Simulation summary

With PBE, we obtain for a sheet of Ta2Se3S a density of states within about 0.4 eV of the Fermi energy of 0.602 states/eV per atom. Calculations on lead incorporated on the tantalum sublattice (Pb_Ta) in rhombohedral C2TaV (space group R-3m, No. 166) (1 out of 7) with r2SCAN yield a density of states within about 0.4 eV of the Fermi energy of 0.406 states/eV per atom. Calculations on D022 NbAl3 (space group I4/mmm) with PBEsol yield a density of states within about 0.4 eV of the Fermi energy of 0.155 states/eV per atom. With LDA (VWN), we obtain for TaWC2 (space group P-6m2) a density of states within about 0.4 eV of the Fermi energy of 0.492 states/eV per atom. With PBEsol, we obtain for cubic Ca2LiTl (space group Fm-3m, No. 225) a density of states within about 0.4 eV of the Fermi energy of 0.538 states/eV per atom. With MS2, we obtain for a neutral C-on-N antisite (site 5 of 5) in Hf3Zr3CN5 (space group Cm) (36-atom cell) a density of states within about 0.4 eV of the Fermi energy of 0.256 states/eV per atom. Calculations on O substituting for N in Hf2Nb2C2PN (space group I4/mmm) (1 in 4) with PBEsol yield a density of states within about 0.4 eV of the Fermi energy of 0.400 states/eV per atom. Calculations on cubic ordered Ba0.5Sr0.5Cd (space group Fm-3m, No. 225) with PBE yield a density of states within about 0.4 eV of the Fermi energy of 0.814 states/eV per atom, a Hill shear modulus of 13.41 GPa, a Young's modulus E in the Hill approximation of 33.44 GPa, a maximum phonon frequency at Γ (simulation cell) of 94.58 cm^-1, a direction-averaged Drude plasma frequency of 3.860 eV and a bulk resistivity × MFP, directional mean of 18.82 10⁻¹⁶ Ω m².